First-principles data

- monoclinic TaWCu$_{2}$ [Pm, monoclinic]: DFT (r2SCAN) bulk elastic modulus 211 GPa
- orthorhombic CaLaIn$_{4}$ [Imm2, orthorhombic]: hybrid DFT (HSE06) DOS within ~0.2 eV of E$_{F}$ 0.439 states/eV per atom, isotropic shear modulus μ (Hill approximation) 26.55 GPa, VRH Young's modulus 67.47 GPa, ν$_{H}$ 0.271, isotropic aggregate V$_{P}$ 3.658 km/s, S-wave velocity of the polycrystalline material 2.051 km/s
- orthorhombic TaPt$_{2}$Cu [Pmmm, orthorhombic]: DFT-PBEsol (remark: without LO-TO splitting) highest phonon wavenumber at q = 0 (without LO–TO splitting) 194 cm-1
- tetragonal Na$_{2}$MnGeS$_{4}$ [I$\bar{4}$, tetragonal]: hybrid DFT (HSE06) conduction-band effective mass 0.82 m_e
- monoclinic Hg$_{4}$S$_{2}$SeTe [C2/m, monoclinic]: PET-OMat-S (machine-learned potential) bulk elastic modulus 51 GPa
- cubic TaCu$_{3}$ [Pm$\bar{3}$m, cubic], cell parameters taken from VCu$_{3}$: WC theoretical bandgap energy 0.00 eV
- tetragonal HfPt$_{2}$Ag [P4/mmm, tetragonal]: hybrid DFT (HSE06) theoretical bandgap energy 0.00 eV
- rhombohedral In$_{2}$Al$_{2}$P$_{3}$As [R3m, rhombohedral], +1% strain applied along the [0001] axis: DD-RSH-CAM theoretical lowest direct bandgap 1.671 eV
- Ta4SiC2As [P-6m2]: DFT (LDA) DOS within ~0.2 eV of E$_{F}$ 0.279 states/eV per atom
- monoclinic Ca$_{2}$InSbO$_{6}$ [C2/m, monoclinic], -0.8% biaxial strain parallel to (100): DFT (r2SCAN) E$_{strain}$ 1.621 meV/atom, average in-plane stress (tensile positive) -2.587 GPa
- trigonal ZrTiSnS$_{6}$ [P3m1, trigonal], +2% strain applied along the [11$\bar{2}$0] axis: PET-OMAD-S+D3(BJ) (machine-learned potential) cell volume per atom 19.7 Å³/atom
- orthorhombic CdPbPAs [I2$_{1}$2$_{1}$2$_{1}$, orthorhombic]: DFT (r2SCAN) ρ$_{calc}$ 6.196 g/cm3, mean nearest-neighbour (NN) spacing 2.615 Å, length of lattice vector a 6.074 Å, b lattice parameter 6.149 Å, c-axis length 12.21 Å, mean distance between the lead site and the 4 closest atoms 2.675 Å
- tetragonal TiVNi [I4mm, tetragonal]: vdW-DF3-opt2 cell volume per atom 13.2 Å³/atom
- tetragonal Mo$_{5}$IrAl$_{2}$ [P$\bar{4}$m2, tetragonal]: SevenNet-0 (machine-learned potential) min. optical phonon freq. at Γ (imag. as negative) 84.05 cm-1
- Cs3RbAu2Bi2 [Pm]: DFT (r2SCAN) min. optical phonon freq. at Γ (imag. as negative) 17.05 cm-1
- CuBTeSe [Cc]: PBE0 theoretical bandgap energy 2.60 eV
- PdSe2Br6 [P-1], at 4 GPa: rev-vdW-DF2 theoretical lowest direct bandgap 0.823 eV
- tetragonal Nb$_{2}$Ni$_{2}$GeSi [P4mm, tetragonal]: DFT-PBEsol ΔH$_{f}$ -0.64 eV/atom
- rhombohedral Ti$_{2}$GaN [R$\bar{3}$m, rhombohedral], [1$\bar{1}$00], [0001] shear strain component = +1.5%: DFT (r2SCAN) min. optical phonon freq. at Γ (imag. as negative) 129.0 cm-1
- tetragonal Ca$_{3}$Cd$_{2}$Al [P4/mmm, tetragonal]: DFT (r2SCAN) cell volume per atom 27.1 Å³/atom
- tetragonal NiIn$_{2}$ [I4/mcm, tetragonal]: DFT-PBEsol (remark: doubtful) DOS within ~0.2 eV of E$_{F}$ 0.447 states/eV per atom
- monoclinic Mg$_{4}$STe$_{3}$ [Cm, monoclinic]: PBE0 theoretical lowest direct bandgap 3.438 eV
- B4 MgSe, -1% biaxial strain parallel to (0001): PET-MAD-S 1.6 (machine-learned potential) cell volume per atom 26.1 Å³/atom
- hexagonal CoNiP [P-62m]: optB88-vdW theoretical bandgap energy 0.00 eV
- tetragonal Sr$_{2}$MnSeO$_{6}$ [I4/m, tetragonal], cell parameters taken from Sr$_{2}$MnTeO$_{6}$: DFT-PBEsol max. atomic spin moment m$_{s}$ 2.655 Bohr magnetons
- Cd2InBi [P4/mmm]: HSE12s DOS within ~0.4 eV of E$_{F}$ 0.399 states/eV per atom, highest zone-center phonon frequency of the computed cell 104.0 cm-1
- rhombohedral YSnN$_{2}$ [R$\bar{3}$m, rhombohedral]: DFT (LDA) ΔH$_{f}$ -0.81 eV/atom
- Mo2IrNi [Pmm2]: DFT-PBEsol DOS within ~0.2 eV of E$_{F}$ 0.746 states/eV per atom, mean Fermi velocity ⟨v$_{F}$⟩ 3.968 10⁵ m/s, isotropic shear modulus μ (Hill approximation) 143.8 GPa, VRH Young's modulus 372.2 GPa, ħω_p (directional average) 5.427 eV, ρ$_{0λ}$ averaged over transport directions 8.261 10⁻¹⁶ Ω m²
- tetragonal AgCuIn$_{2}$Te$_{4}$ [I$\bar{4}$, tetragonal], under 4 GPa: DFT (LDA) cell volume per atom 28.9 Å³/atom
- hexagonal Ti$_{4}$CuAl$_{5}$ [P$\bar{6}$m2, hexagonal]: MACE-MPA-0 (machine-learned potential) ΔH$_{f}$ -0.25 eV/atom
- tetragonal La$_{2}$Y$_{2}$Ge$_{2}$O [I4/mmm, tetragonal]: hybrid DFT (HSE06) theoretical bandgap energy 0.00 eV
- NiInSn [Ima2], on the lattice of AgInSn: hybrid DFT (HSE06) theoretical bandgap energy 0.00 eV